DFT results

r2SCAN+rVV10 predicts that the reaction OctSH → C8H17S* + H* (by S-H scission; OctSH = 1-octanethiol) on clean (111) surface of copper (cell footprint 1.48 nm²) has a Bader charge of the reacting S atom at the transition state of -0.27 e and a Bader charge of the reacting H atom at the transition state of -0.03 e.